First-principles data

HfTiMo2N2 in Pm, +2.25% shear strain between [001] and [010] by LDA -> electronic density of states near the Fermi level (within about 0.2 eV) 0.438 states/eV per atom, strain energy per atom 3.351 meV/atom, τ 3.859 GPa
CdGePSb in Cc, P1 ordered phase, 67% dissimilar pairs by PBE0 -> calculated band gap Eg 1.38 eV
TiSn2S4Se2 in Cm, with the lattice vectors of ZrSn2S4Se2 by optB88-vdW -> calculated band gap Eg 0.28 eV
ordered IrNiGe1.5Si0.5 in Pm, (010)-plane biaxial strain: +3% by PET-MAD-S 1.6 (machine-learned potential) -> strain energy per atom 17.88 meV/atom, ⟨σ∥⟩ (tension positive) 6.313 GPa
V2CuGe in Ama2 by PBEsol -> ΔHf -0.07 eV per atom
GeI3 in R-3, +3% biaxial strain in the (10-10) plane, other dimensions held by HSE06+D3 -> calculated band gap Eg 2.97 eV
Cu2HgTiSeTe3 in Cm by rev-vdW-DF2 (remark: doubtful: it includes the strain energy of another functional's geometry) -> ΔHf -0.25 eV per atom
La6C2InSb in Fm-3m by PBEsol -> bulk modulus 65 GPa